## CoCuAl2 in Fm-3m
HSE06 results
remark: without LO-TO splitting
highest Γ-point phonon frequency: 329 cm^-1